Simulation summary

| Formula | System | Method | Internuclear distance of the scissile Sc–O bond to the leaving group [Å] |
|---|---|---|---|
| third intermediate (INT3) in the aqueous cleavage of the Sc-O bond of ScCl2(H2O)-OSc(OH)2(H2O), a cluster model of Sc2O3, by the HF2⁻ anion | 3 further explicit waters, etchant at 1 mol/L, a path on which the metal first binds the new group; at this point: with the bond whole and a new group other than water on the metal | B3LYP-D4/C-PCM | 2.350 |